formula; space group; theory; result
Sr₃RhCmO₆; R3̄c, #167; r²SCAN shifted to the HSE06 gap; "static refractive index n(0) 2.09; high-frequency dielectric constant ε_∞ 4.37; real refractive index (589 nm) 2.15; double refraction at long wavelengths 0.135; birefringence (λ = 589 nm) 0.154; V-number 26"
MgPtAu2O4; P2/m; r²SCAN; "EFG tensor eigenvalue V_zz for Mg 1.63 ×10²¹ V/m²; Mg quadrupolar asymmetry parameter η_Q 0.23; abs(C_Q) for Mg 7.84 MHz; highest nuclear quadrupole resonance frequency of magnesium 2.33 MHz"